Simulation summary

formula	space group	case	functional	remark	result	experiment
PbCdSeTe	R3m	(11-20) surface, 4.3 Å film	LDA	-	conduction band minimum below the vacuum level 3.72 eV	-
HfO8Zr3	P-4m2	neutral zirconium on the hafnium site (Zr_Hf), vs. pure elements, 48 atoms/cell	MACE-MPA-0 (machine-learned potential)	-	ΔE_f 0.58 eV	-
Hf2ZrTiN4Br4	Fmm2	sheet, 1 layer	rev-vdW-DF2	-	calculated bandgap energy 1.46 eV	-
MoSe4Ta	P-6m2	chlorine incorporated on the selenium sublattice (Cl_Se) (next to 3 Mo), on 1 of 16 sublattice sites	PBE+D3(BJ)	-	substitution energy E_sub 0.29 eV	-
ClHg2P3	C2/c	(001) surface plane, film 15.0 angstroms in thickness	PBEsol	doubtful: a missing or small moment may come from starting with too little spin, or none	E_vac − E_F 5.12 eV	-
thallium(I) oxide	R-3m	two-dimensional structure, 4 ML	rev-vdW-DF2	-	cleaving energy 0.30 J/m^2	-
CGeSi2	R3m	(11-20) surface plane, film 6.8 angstroms in thickness	SevenNet-l3i5 (machine-learned potential)	-	γ_surf 0.76 J/m^2	-
MgO2Zn	P3m1	lanthanum incorporated on the magnesium sublattice (La_Mg) (site 2 of 2), dopant: La, 25%	HSE06	-	calculated energy gap between occupied and unoccupied states 0.000 eV	-
MoSTe3W	Pmc2_1	two-dimensional structure, number of layers: 1	HSE06@PBE	-	calculated bandgap energy 1.64 eV	-
CdMg2O5Zn2	Cm	-	PBE	-	E_form -1.80 eV atom⁻¹	-
carbon	Fd-3m	-	HSE06@PBE	-	calculated bandgap energy 5.22 eV	band gap 5.4 eV (diamond, 298 K)
Ni6Se2Si	I4mm	(100) surface plane, film 7.1 angstroms in thickness	PBE	-	DOS near E_F (about ±0.2 eV) 0.895 states/eV per atom	-